C54 TiGe2 (100) surface (space group Fddd, orthorhombic), 6.2 Å film by DFT-PBE → electron work function 3.85 eV
LaBiO2I2, Sn substituting for Bi in a sheet, 1 in 4 by TPSS (remark: doubtful) → electron work function 6.27 eV